{"compound": "germanium dangling bond with two Ge neighbors and one O neighbor, near the interface between Ge(001) and HfO₂", "system": "0.4 Å into the Ge from interface 2, the lower (001) face of Ge against HfO2, total charge 0, reaction: Ge-H + H2O → Ge-OH + H2", "method": "HSE06 hybrid DFT", "remark": "one path at one site in one model; an end point may not be fully relaxed; may include a change elsewhere in the stack; more than one step, with one saddle converged; not checked against measurements", "transition state (TS) energy with the non-interacting neutral passivated defect and H₂O gas molecule as the reference [eV]": 0.44}
{"compound": "a Si dangling bond (backed by three Si) near the interface of Al2O3 on Si(001)", "system": "0.5 Å into the Si from interface 2, the lower (001) face of Si against Al2O3, total charge 0, reaction: among the atoms of Si-Cl + H2O, a step that breaks Si-Cl, Al-O and O-H and forms Si-O, Al-Cl and O-H", "method": "RPBE", "remark": "one path at one site in one model; a more direct path may be much lower; not checked against measurements", "transition state (TS) energy with the non-interacting neutral passivated defect and H₂O gas molecule as the reference [eV]": 1.35}
{"compound": "SiO2 on Si(001)", "system": "Si dangling bond (backed by three Si, a centre of the Pb family) near the interface, 0.9 Å into the Si from interface 1, total charge 0, reaction: Si-H + H2O → Si-OH + H2", "method": "HISS", "remark": "one path at one site in one model; not checked against measurements", "transition state (TS) energy with the non-interacting neutral passivated defect and H₂O gas molecule as the reference [eV]": 1.85, "relative energy of the final state (zero = neutral passivated site alone + H₂O gas) [eV]": -0.28}